Computed values

MACE-MPA-0 (machine-learned potential) gives monoclinic CuNbO₃ (space group P2₁/c) (+0.8% biaxial strain in the (100) plane) an energy relative to the unstrained cell of 0.764 meV/atom and a mean in-plane stress, positive in tension of 1.301 GPa.
r²SCAN predicts that cubic antiperovskite Ba₃SnO (+1.5% uniaxial strain along [001]) has an energy relative to the unstrained cell of 1.153 meV/atom and a uniaxial stress, positive in tension of 0.872 GPa.
EAM (force field) predicts that bcc Fe (+2% biaxial strain in the (110) plane) has an energy relative to the unstrained cell of 9.777 meV/atom and a mean in-plane stress, positive in tension of 6.512 GPa.
GGA-PBEsol gives B-Ta₂O₅ (+0.75% uniaxial strain along [100]) an energy relative to the unstrained cell of 0.437 meV/atom and a uniaxial stress, positive in tension of 1.884 GPa.
TM gives tetragonal MgSc₂Fe (space group P4/mmm) (-2% biaxial strain in the (001) plane) an energy relative to the unstrained cell of 7.436 meV/atom and a mean in-plane stress, positive in tension of -2.930 GPa.
GGA-PBEsol gives scheelite-type ScVO₄ (space group I4₁/a) (-1% biaxial strain in the (001) plane) an energy relative to the unstrained cell of 2.380 meV/atom and a mean in-plane stress, positive in tension of -3.589 GPa.
GGA-PBEsol gives Hf3Si3N8 (space group C2) (+1% biaxial strain in the (001) plane) an energy relative to the unstrained cell of 2.332 meV/atom and a mean in-plane stress, positive in tension of 3.358 GPa.
PET-OMat-S (machine-learned potential) gives monoclinic Ag₂HfS₂Se (space group C2/m) (-2% uniaxial strain along [010]) an energy relative to the unstrained cell of 1.718 meV/atom and a uniaxial stress, positive in tension of -1.174 GPa.
CHGNet 0.3.0 (machine-learned potential) predicts that orthorhombic Hf₄Fe₄Cu₂Rh₂AlIn₃ (space group Fmm2) (-1% biaxial strain in the (001) plane) has an energy relative to the unstrained cell of 1.014 meV/atom and a mean in-plane stress, positive in tension of -1.053 GPa.
GGA-PBEsol gives rhombohedral K₃TeO₃F₃ (space group R3) (+3% biaxial strain in the (0001) plane) an energy relative to the unstrained cell of 5.404 meV/atom and a mean in-plane stress, positive in tension of 1.821 GPa.
PET-OMat-S (machine-learned potential) predicts that HfFePd6 (space group P4/mmm) (-0.8% biaxial strain in the (001) plane) has an energy relative to the unstrained cell of 1.356 meV/atom and a mean in-plane stress, positive in tension of -1.804 GPa.
vdW-DF-cx predicts that cubic Mg₂C (space group Fm3̄m) (+2% uniaxial strain along [111], other dimensions held) has an energy relative to the unstrained cell of 2.412 meV/atom and a uniaxial stress, positive in tension of 2.667 GPa.